crystal	case	functional	remark	binding energy to the surface (negative if bound) [eV]
PH3 adsorbed on AlN(10-10) carrying a single NH2 on every top-layer Al and a single H on every top-layer N	coverage 1.08 per nm², intact	rev-vdW-DF2//r2SCAN+rVV10	not checked against measurements	-0.21
Ta(NMe2)5 adsorbed on amorphous HfO2 with 6.7 F per nm²	coverage 0.84 per nm², intact	r2SCAN+rVV10	not checked against measurements; one small patch, and a learned potential made the glass; the surface is metastable, as it has a lower form; a bond of the surface opens	-1.85
ZnEt2 adsorbed on Ge(110), with one H on each top Ge atom	coverage 0.74 per nm², intact	r2SCAN+rVV10	not checked against measurements	-0.46
SiH3(NMe2) adsorbed on Cu(100), with half a layer of Cl in fourfold hollows (c(2×2))	coverage 0.99 per nm², intact	r2SCAN+rVV10	not checked against measurements	-0.38